## (Mg, W)-codoped w-AlN with Mg on 12.5% and W on 4.17% of cation sites, zero pressure, single Al40Mg6W2N48 SQS realization, lowest switching path found with all atoms free to move independently, 48 f.u.
r²SCAN+rVV10 results
remark: not checked against measurements
polarization switching barrier: 73.6 meV per formula unit

## bixbyite Sc2O3, V_Sc–Mg_Sc pair, ground-state configuration in each charge state
DD-r²SCAN results
remark: the supercell may bias an open shell's anisotropy; not checked against measurements
(dE_f/dε_∥)_min over orientations, (001) biaxial strain, tension positive, q = -1, EF = E_VBM: -71 meV/%
(dE_f/dε_∥)_max over orientations, (001) biaxial strain, tension positive, q = -1, EF = E_VBM: 38 meV/%
strain derivative of the defect formation energy for uniaxial stress along [110] (tensile strain positive), charge state -1, EF at the VBM, minimum over defect orientations: -67 meV/%
formation energy change per unit tensile strain under [110] uniaxial stress, highest value over orientations, q = -1, EF at the valence band maximum: 97 meV/%

## Cr at the Mo(110)/TiN(111) coincidence interface with Ti-terminated TiN, 1 solute per 0.98 nm², 14:13 surface unit cell match, twist angle 0.8°, TiN strain 0.2% and -2.7%
GGA-PBEsol results
remark: the same calculation in r2SCAN missed its lab check; an idealized interface, with no sites tried inside the TiN
Rice-Wang ΔW_sep per solute, solute retained on the cleaved Mo surface (< 0 embrittling): 0.12 eV

## α-cristobalite SiO2(101) with 4.9 NH2 per nm², etch step (*O)SiF3 + HF(g) + NH3(g) → *OH + NH3(g) + SiF4(g) (HF breaking the last Si-O back bond, with NH3 as the proton's relay; once the site has reacted with 2 HF), 1.63 nm² surface cell
r²SCAN+rVV10 results
remark: this method missed its lab check on barriers; a better way to the gas may need less; the surface is metastable, as it has a lower form
overall barrier height (greatest energy of any state above any preceding one, desorption steps included): 1.94 eV

## F at the Cu(111)/α-Al2O3(0001) coincidence interface with Al-terminated α-Al2O3, most stable interstitial site, one solute atom per 0.72 nm², matched at 13:4 surface cells, rotated by 13.9°, Al2O3 strained by -4.2% and -4.2%
r²SCAN results
remark: not checked against measurements; an idealized interface, with no sites tried inside the Al2O3; the cell's two interfaces act on each other across the thin layer
solute segregation energy, referenced to a substitutional site in bulk Cu (negative values favour segregation): -2.46 eV

## bare monoclinic-phase ZrO2 (-111) substrate, Cl atom (bonded to 2 Zr of the surface) of reacted SiMe2Cl2 (split into C2H6ClSi (on O and Zr) and Cl (on Zr)), 0.75 nm⁻² coverage
HSE06 ΔSCF on r²SCAN+rVV10 geometries results
remark: its lab check passed, but had no case like this; other products may be lower
EB(Cl 2p3/2) (adsorbate-free surface E_vac = 0, calibrated to one experimental line): 203.37 eV

## gaseous PFCl, name: chlorofluorophosphorus
G0W0@ωB97X-D3(BJ)//ωB97X-D3(BJ) results
remark: not checked against measurements
EB of occupied level 1 (numbered from the HOMO, degenerate levels grouped): 9.1 eV
EB of occupied level 2 (numbered from the HOMO, degenerate levels grouped): 12.0 eV
EB of occupied level 3 (numbered from the HOMO, degenerate levels grouped): 12.5 eV
EB of occupied level 4 (numbered from the HOMO, degenerate levels grouped): 12.8 eV
EB of occupied level 5 (numbered from the HOMO, degenerate levels grouped): 13.0 eV
EB of occupied level 6 (numbered from the HOMO, degenerate levels grouped): 13.4 eV

## an O vacancy holding one H in amorphous In-Ga-Sn oxide (In:Ga:Sn = 1:1:1)
r²SCAN results
remark: a learned potential made the glass; not checked against measurements; leaves out levels buried in the valence band; some of its traps are shallow in r2SCAN, and may ionise in a larger cell
site-to-site standard deviation of the filled Kohn-Sham defect level, q = -1: 0.49 eV

## TiO2 (anatase, 24 f.u.) with 2 of the Ti sites occupied by Y and 1 of the O sites vacant, most stable configuration found, stress-free, Pm symmetry
r²SCAN+rVV10 results
remark: not checked against measurements
maximum displacement of yttrium atoms from their ideal sites: 0.15 Å
maximum displacement of oxygen atoms from their ideal sites: 0.60 Å

## interstitial H near the SiO2/4H-SiC interfaces on both polar faces (model 3), 2.3 Å into the 4H-SiC from interface 2, the C face, (000-1), of 4H-SiC against SiO2, bonded to 1 C at charge +1, bonded to 3 Si at charge -1
HSE results
remark: one site in one model; a metastable level; its depth differs with its charge; this method missed its lab check
E(0/-1) − EV in terms of the 4H-SiC valence band edge: 1.47 eV
0/-1 ionization level below the CBM of 4H-SiC: 1.66 eV
(0/-1) charge transition level above the VBM of amorphous SiO2: 4.14 eV
energy from the 0/-1 transition level up to the amorphous SiO2 CBM: 3.33 eV

## the reaction Al(Me-amd)I2* → AlI2* + Me-amd* on Al/Co-terminated CoAl(110), Me-amd: N,N'-dimethylacetamidinate
harmonic transition-state theory on rev-vdW-DF2 results
remark: this method missed its lab check on barriers; close to its periodic image, so may depend on the cell's size; only an estimate, as no saddle converged; further bonds break past the saddle
log10 of the reaction probability per incident gas molecule at 300 °C: -0.2

## reaction Ir(acac)(CO)2* → Ir(CH3C(O)CHC(CH2)O)(CO)2* + H* on Ir(100), acac: acetylacetonate
harmonic transition-state theory on rev-vdW-DF2 results
remark: this method missed its lab check on barriers; it probably has a faster way to split
base-10 logarithm of the forward reaction rate constant in s⁻¹ at 200 °C: 7.6
base-10 logarithm of the forward reaction rate constant in s⁻¹ at 300 °C: 8.5
base-10 logarithm of the forward reaction rate constant in s⁻¹ at 400 °C: 9.1
log10 of the reverse rate constant in s⁻¹ at 300 °C, per site at unit coverages: 0.3
log10 of the reaction probability per incident gas molecule at 300 °C: 0.0

## surface reaction Ta(CH3)3(NH2)Cl2(ads) + H(ads) → Ta(CH3)2(NH2)Cl2(ads) + CH4(ads) on N-terminated ε-TaN(10-11)
harmonic transition-state theory on RPBE//rev-vdW-DF2 results
remark: a bond is so stretched that an adsorbate may be little more than its pieces; a pose with a barely broken bond is lower; the barrier may be far too high, as the path may not begin at the reactant's lowest pose; the path may not begin at the reactant's pose; no saddle, as the path falls straight to the products
lg(kf/s⁻¹) at 200 °C, site-normalised, unit coverages: -1.6
lg(kf/s⁻¹) at 300 °C, site-normalised, unit coverages: 0.9
lg(kf/s⁻¹) at 400 °C, site-normalised, unit coverages: 2.6

## bond scission of adsorbed CF3 that gives CF2* and F* on platinum (111)
RPBE//rev-vdW-DF2 results
forward activation barrier from the adsorbed reactant: 0.93 eV

## a-InZnO (In:Zn = 1:2), Zn atom (bonded to 4 O; 2.50 Å from the defect) at interstitial H (charge +1; as a hydroxyl; nearest metals Zn at 2.3 Å, Zn at 2.5 Å, Zn at 2.5 Å, In at 2.6 Å and Zn at 2.7 Å)
LAK on r²SCAN geometries results
remark: such values missed their lab check; a learned potential made the glass
⁶⁷Zn NMR quadrupolar coupling parameter C_Q: 28.1 MHz

## non-crystalline In–Ga–Zn oxide with [In]:[Ga]:[Zn] = 2:3:1, Ga atom (bonded to 5 O; 3.47 Å from the defect) at interstitial H (charge +1; as a hydroxyl; nearest metals Ga at 2.6 Å, Ga at 2.6 Å, In at 2.7 Å, Zn at 2.8 Å and Ga at 2.8 Å)
LAK on r²SCAN geometries results
remark: such values missed their lab check; a learned potential made the glass; includes a lasting rearrangement of the glass
nuclear quadrupole coupling constant C_Q of ⁷¹Ga: -14.9 MHz

## P63mc GaN containing 1.2×10²¹ cm⁻³ of Pb_Ga substitutional defects (2.78% of Ga sites), neutral dopants on a regular lattice, r2SCAN cell of the dopant-free crystal, SOC off
TASK on r²SCAN geometries results
remark: not checked against measurements; the conduction band edge is ill-defined
shift of the lowest majority-spin component of the split CBM relative to the undoped CBM: -1.112 eV
spectral weight of the lowest majority-spin level of the split conduction band minimum: 38 %
energy shift upon doping of the second-lowest majority-spin level of the split conduction band minimum: 0.405 eV
w2 of the split conduction band minimum (majority spin): 61 %

## rock salt ZnO with Se on 2.08% of the anion sites, fully relaxed Zn48O47Se supercell
GGA-PBEsol results
remark: the same calculation in r2SCAN+rVV10 missed its lab check
total energy relative to the wurtzite structure: 249.7 meV per formula unit

## cyclo[CH2CH2CH2CH2CH2CH2]* on Si/Ti-terminated C54-type TiSi2 (131) (cell axes a < b < c)
rev-vdW-DF2 results
remark: this method missed its lab check
ΔE_ads (negative for stable adsorption): -0.82 eV
energy of formation from CH4(g) and H2(g): 2.99 eV

## amorphous Ga2O3, Ga atom (bonded to 4 O; 2.63 Å from the defect) at an O vacancy holding one H (charge +1; as H on metal; the missing O was bonded to 3 Ga; nearest metals Ga at 1.6 Å, Ga at 2.8 Å, Ga at 3.0 Å, Ga at 3.1 Å and Ga at 3.3 Å)
r²SCAN results
remark: such values missed their lab check; a learned potential made the glass
nuclear quadrupole coupling constant C_Q of ⁷¹Ga: 17.1 MHz
quadrupole asymmetry parameter η: 0.83

## zincblende AlAs (No. 216), point defect H_i, μ_tot(q = 0) = 1 μB, μ_tot(q = -1) = 0 μB
r²SCAN results
remark: one charge is never the lowest (negative U); such energies were too low in their lab check
vertical emission energy for radiative electron capture at charge state 0: 0.66 eV
vertical optical ionization energy, hole to the valence band, initial charge state 0: 1.15 eV

## non-crystalline In–Ga–Zn oxide with [In]:[Ga]:[Zn] = 3:1:2, O atom (bonded to 3 In and 1 Ga; 2.87 Å from the defect) at interstitial H (charge -1; as a hydroxyl; nearest metals Ga at 2.4 Å, Ga at 2.5 Å, In at 2.6 Å, In at 2.7 Å and Zn at 3.2 Å)
LAK on r²SCAN geometries results
remark: such values missed their lab check; a learned potential made the glass; it may ionize in a larger cell; metals trap two of the electrons, and in HSE06 such forms are almost never as stable as charge +1
C_Q (e²qQ/h) of ¹⁷O: -1.12 MHz

## a-InGaO (In:Ga = 1:2), Ga atom (bonded to 4 O at 1.80 to 1.87 Å) (the higher in coupling of 2 such), pristine, quenched model 8
r²SCAN results
remark: such values missed their lab check; a learned potential made the glass
nuclear quadrupole coupling constant C_Q of ⁷¹Ga: 15.4 MHz
quadrupole asymmetry parameter η: 0.50

## the gas-phase abstraction AlH(CH3)2 + Br → Al(CH3)2 + HBr
ωB97X-D3(BJ) results
Hirshfeld charge q(Al) in the first product: 0.37 e
Br–H internuclear separation for the new bond in the second-listed product: 1.42 Å
Br–H Mayer bond order in the second product (new bond): 0.99
Hirshfeld charge on Br in the second product: -0.10 e